Calculated properties

Compound; Symmetry; Case; Theory; Result
ordered Hf0.5Zr0.5O2; I-4m2, no. 119; at a pressure of 2.5 GPa; HSE06+BSE; "E_b (lowest direct exciton) 0.584 eV; spectral position of the lowest-energy bright exciton 5.143 eV; BSE refractive index at 589 nm 2.140"
Ba2SeH2; I4/mmm, no. 139; (100) biaxial strain, ε = -1%; HISS; "calculated minimum direct energy gap 3.267 eV; energy difference ΔE with respect to the unstrained lattice 1.352 meV per atom; average of the two in-plane principal stresses (tension taken as positive) -0.911 GPa"
Zn4Si; I-42m; on the lattice of Au4Si; PBEsol; ρλ figure of merit for c-axis transport 7.170 10⁻¹⁶ Ω m²
PdSnSe3; C2/m; -; DSH; calculated bandgap 1.72 eV